compound; symmetry; case; functional; frequency below which phonons contribute 50% of κ_L [1/cm]; frequency below which phonons contribute 90% of κ_L [1/cm]
ν-BDyO3; P-1, triclinic; at 600 K; DFT (r2SCAN); 62; 244